{"compound": "orthorhombic CCsN", "space_group": "Amm2, no. 38", "observed": "CCsN (Pm-3m): density 3.34 g/cm³", "method": "r2SCAN", "length of lattice vector a [angstrom]": 4.042, "lattice parameter b [angstrom]": 5.804, "lattice parameter c [angstrom]": 6.547, "calculated density [g/cm^3]": 3.437, "mean distance to the closest neighbouring atom [angstrom]": 1.869, "closest atom–atom distance [angstrom]": 1.170}
{"compound": "HgIn2Te4", "space_group": "I-42m", "observed": "C11 43.1 GPa (defect stannite, single crystal, 77 K, ultrasonic), C12 25.4 GPa (defect stannite, single crystal, 77 K, ultrasonic), C13 21.8 GPa (defect stannite, single crystal, ultrasonic pulse superposition), C33 44.7 GPa (defect stannite, single crystal, ultrasonic pulse superposition)", "method": "PET-OMAD-S (machine-learned potential)", "VRH shear modulus G [GPa]": 14.14, "Hill Young's modulus E_H [GPa]": 36.25, "elastic stiffness constant C11 [GPa]": 39.48, "elastic stiffness constant C12 [GPa]": 24.65, "elastic stiffness constant C13 [GPa]": 20.41, "elastic stiffness constant C33 [GPa]": 39.05}
{"compound": "rhombohedral Al4InP5", "space_group": "R3m, no. 160", "method": "PBEsol", "directionally averaged hole effective mass (harmonic mean) [m_0]": 0.362}
{"compound": "orthorhombic Hf2N6NbTaZr2", "space_group": "Amm2, no. 38", "method": "r²SCAN+SOC", "calculated E_g [eV]": 0.00}
{"compound": "Ti2N2ClBr", "space_group": "Pmm2", "method": "r²SCAN+rVV10", "calculated E_g [eV]": 0.90}
{"compound": "W2S3Se", "space_group": "P3m1", "system": "As substituting for S (site 2 of 3), 1 in 12", "method": "rev-vdW-DF2", "length of lattice vector a [angstrom]": 3.218, "lattice parameter c [angstrom]": 12.46, "doped-site bond distance d_avg, averaged over the 3 nearest neighbours [angstrom]": 2.534, "per-atom volume change ΔV/V_0 [%]": 0.121}
{"compound": "monoclinic Br3CsI3RbSn", "space_group": "C2, no. 5", "method": "PBEsol+D3(BJ)", "calculated E_g [eV]": 0.26}
{"compound": "hexagonal FeMnP", "space_group": "P-62m, no. 189", "method": "r2SCAN", "length of lattice vector a [angstrom]": 6.107, "lattice parameter c [angstrom]": 3.208, "calculated density [g/cm^3]": 6.816, "mean distance to the closest neighbouring atom [angstrom]": 2.328, "mean separation ⟨d⟩ between phosphorus and its 9 closest neighbors [angstrom]": 2.376}
{"compound": "Hf5ZrGa2N2", "space_group": "Cm", "method": "PBE", "remark": "doubtful: it includes the strain energy of another functional's geometry", "formation enthalpy [eV/atom]": -1.00}
{"compound": "trigonal S2Zr", "space_group": "P-3m1, no. 164", "system": "2D form, 3L", "method": "PBE+D3(BJ)", "electron affinity χ [eV]": 5.39}
{"compound": "monoclinic CoRuSi2", "space_group": "P2_1, no. 4", "system": "(001) face, slab thickness = 13.7 Å", "method": "PBE", "electron work function [eV]": 4.41}
{"compound": "tetragonal GePb4Sn", "space_group": "P4/mmm, no. 123", "method": "PBEsol", "N(E) within ~0.4 eV of E_F [states/eV per atom]": 0.436}